O5 Ta2 (space group Cm) was studied in r²SCAN, where its effective mass of electrons equals 2.32 m0. Within r²SCAN, Al2 Ga1 In1 N4 (space group P3m1) is found to have an effective mass of electrons of 0.21 m0. Ba1 O1 (space group P4/nmm) was studied in rev-vdW-DF2, where its effective mass of electrons equals 0.38 m0. In experiments on Ba1 O1 (phase not stated), the electron mass is 0.86 m_e (500 to 700 K, polaron, Hall mobility). O4 Si1 Ti1 (space group Pnc2) was studied in RPBE, where its effective mass of electrons equals 2.30 m0. Within PBEsol, Ba2 F12 Ta1 Y1 (space group C222) (+1% uniaxial strain along [010]) (remark: doubtful: the differences between the cells may be largely numerical noise or rounding) is found to have an effective mass of electrons of 7.00 m0. Ba2 Hf1 O6 Zr1 (space group Fm3̄m) (+3% uniaxial strain along [110]) was studied in PBE, where its effective mass of electrons equals 0.49 m0. Within LDA+U, CrAlO2Cl2 (space group Pmm2) (remark: doubtful) is found to have an effective mass of electrons of 1.27 m0. In2 N3 Y1 (space group C2/c) (-3% biaxial strain in the (001) plane) was studied in r²SCAN, where its effective mass of electrons equals 0.17 m0.